## monoclinic Pt2TiSe5Te [Cm]
PBEsol+DMFT results
largest long-lived d-shell local moment in the paramagnetic state: 0.000 μ_B
instantaneous d-shell moment (maximum over sites): 1.484 μ_B

## cubic Ta3Ni intermetallic [Pm-3n]
PBEsol+DMFT results
largest long-lived d-shell local moment in the paramagnetic state: 0.056 μ_B
instantaneous d-shell moment (maximum over sites): 1.092 μ_B
quasi-particle mass in units of the bare band mass: 1.074

## hexagonal Sc3IrRh2Ga3 intermetallic [P-62m]
PBEsol+DMFT results
largest long-lived d-shell local moment in the paramagnetic state: 0.026 μ_B
instantaneous d-shell moment (maximum over sites): 1.177 μ_B
quasi-particle mass in units of the bare band mass: 1.017

## orthorhombic MoTa3SiP3 [Amm2]
PBEsol+DMFT results
largest long-lived d-shell local moment in the paramagnetic state: 0.040 μ_B
instantaneous d-shell moment (maximum over sites): 1.732 μ_B
quasi-particle mass in units of the bare band mass: 1.023